PBEsol predicts that a (110) slab of BeSnSb₂ (about 11 Å thick, orientation given in the ordered crystal's axes, with arsenic in place of the outermost antimony) (remark: doubtful: the gap is so narrow that the bands may be crossed or inverted) has a theoretical smallest direct gap of 0.260 eV.
PBEsol gives the (010) In₂Sn₅ surface (Immm) (thickness t = 11.2 Å) a surface energy of 0.4 J/m².
SevenNet-0 (machine-learned potential) gives the (101) Zr₄GaSi surface (P4/mcc) (thickness t = 6.2 Å) a surface energy of 1.7 J/m².
HSE06 predicts that Li substituting for Zn in Ag3ZnIn3 (P63/mmc) (1 in 4) (remark: doubtful) has a density of states within about 0.4 eV of the Fermi level of 0.283 states/eV per atom.
r²SCAN+SOC predicts that Ti₂Mo₂N₃ (I4/mmm) has a density of states within about 0.4 eV of the Fermi level of 0.400 states/eV per atom.
r²SCAN+SOC predicts that the (110) surface of Ca2Zn3Ge (Pmc21) (7.6 Å film) (remark: doubtful: it includes the strain energy of another functional's geometry) has a surface energy of 1.2 J/m².
MACE-MPA-0 (machine-learned potential) gives Rh3NiGa2 (P-3m1) an elastic constant C44 of 55.06 GPa, a Poisson's ratio (Hill average) of 0.369, a longitudinal speed of sound in a polycrystal of 5.152 km/s, a transverse speed of sound in a polycrystal of 2.349 km/s and an elastic Debye temperature of 330.9 K.
PBEsol+DMFT predicts that the (10-10) surface of D019 Fe3Ga (P63/mmc) (4.4 Å film) has a largest lasting moment of a d shell in the paramagnet of 1.921 μB and a largest instantaneous moment of a d shell of 2.424 μB.
LDA gives a neutral missing Zn atom (VZn) (9-fold site) in Zr₂Zn₃ (P4/mbm) (30 atoms per supercell) a density of states within about 0.4 eV of the Fermi level of 0.616 states/eV per atom.
PET-MAD-S 1.6 (machine-learned potential) gives TaWNb₂Si₄P₄ (I4mm) a transverse speed of sound in a polycrystal of 3.558 km/s and an elastic Debye temperature of 478.9 K.
rVV10 predicts that a Zr substitutional on Hf (ZrHf) in Hf₂PSe₂ (R3̄m) (1-in-14 replacement) has a substitution energy of -0.2 eV.
PBEsol predicts that As4Te3 (C2/m) has a lattice constant a of 6.905 Å, a lattice constant b of 3.977 Å, a lattice constant c of 12.92 Å, a density of 6.488 g/cm³, a mean distance to the nearest neighbour of 2.773 Å and a mean distance from As to its 3 nearest neighbours of 2.713 Å.